Simulation summary

formula & symmetry & theory & net magnetic moment μ [μB per atom] \\
\hline
rhombohedral F7 K1 W1 & #146 & DFT (r2SCAN) & 0.00 \\